crystal, case, method, ²⁷Al C_Q [MHz], spin-up minus spin-down electron count in the atom's Voronoi cell [electrons]
aluminium nitride, "Na_{Al}, charge +1, spin 3/2, about C3v symmetry, nucleus: Al with 4 N at 1.87 to 1.88 Å, 1.88 Å from the atom with the most spin, mean of 6 alike", r²SCAN on HSE06 geometries, 3.25, -0.004